rev-vdW-DF2//r2SCAN+rVV10 predicts that the reaction Ru(dmbd)(CO)3 → Ru(dmbd)(CO)3* (between the inhibitors; Ru(dmbd)(CO)3 = tricarbonyl(2,3-dimethylbutadiene)ruthenium) at a full inhibitor layer of pyridine (bound by pyridine → pyridine*; 2.5 per nm²) on pristine Ru(0001) (1.57 nm² of surface per supercell) (remark: not checked against measurements; other bonds change too; the inhibitors move aside, over an unknown barrier) has a ΔE_rxn (separated reactants → adsorbed products) of -2.25 eV.
r2SCAN+rVV10//rev-vdW-DF2 predicts that the elementary step BHN(CH3)2* + * → BN(CH3)2* + H* on Mo(321) (remark: not checked against measurements) has a reaction energy at infinite separation of the adsorbed species of -0.43 eV.